r2SCAN gives Sn5Si [R-3m] a calculated density of 6.73 g/cc, a formation energy with respect to competing phases of 279 meV per atom, an atomisation energy per atom of 3.22 eV/atom and a D(E_F) of 0.43 per eV per atom.

r2SCAN gives ZrGe3 [Pmma, no. 51] a calculated density of 6.71 g/cc, a formation energy with respect to competing phases of 132 meV per atom, an atomisation energy per atom of 4.67 eV/atom and a D(E_F) of 0.31 per eV per atom.